Be-Zr co-doped wurtzite GaN with 8.33% Be and 8.33% Zr on the cation sites, no applied stress, one SQS realization with cell contents Ga40Be4Zr4N48, uniformly poled (one domain)
functional: DFT-PBEsol
remark: not checked against measurements
piezoelectric constant e33: 1.01 C/m²
piezoelectric constant e31: -0.44 C/m²
piezoelectric constant e15: -0.28 C/m²
piezoelectric constant e31,f of a clamped film: -0.77 C/m²

monoclinic HfO2 (P2_1/c), tantalum interstitial (Ta(i)), charge +2, spin 1/2, about C1 symmetry, nucleus: O with 3 Hf at 2.11 to 2.32 Å and 1 Ta at 2.19 Å, 2.19 Å from the atom with the most spin
functional: hybrid DFT (HSE06)
isotropic ¹⁷O hyperfine coupling a: -2.29 MHz
axial ¹⁷O hyperfine coupling b (A∥ = a + 2b): -2.96 MHz
net spin on the atom (in its Voronoi cell): 0.034 electrons
net p spin on the atom (in its PAW sphere): 0.007 electrons

Si(100)-(2×1) with two Cl atoms per dimer, one at each end, O atom (in H2O, which has no bond to the surface; bonded to 2 H; donating an H bond to Cl) of reacted H2O2 (split into H2O (with no bond to the surface) and O (on Si)), adsorbed at an areal density of 0.85/nm²
functional: HSE06 ΔSCF on r2SCAN+rVV10 geometries
remark: other products may be lower
core-level O 1s binding energy (from the vacuum level of the adsorbate-free surface, calibrated to one measured line): 538.10 eV

Al3Zr4 (P6/mmm), vacant aluminum site (Va(Al))
functional: RPBE + dilute-defect thermodynamics
remark: the same calculation in r2SCAN missed its lab check on diffusion in compounds
effective (Arrhenius) formation energy at 300 °C (stoichiometric crystal): 1.91 eV
effective (Arrhenius) formation energy at 300 °C (0.2 at.% excess Al): 2.72 eV
effective (Arrhenius) formation energy at 300 °C (0.2 at.% excess Zr): 1.09 eV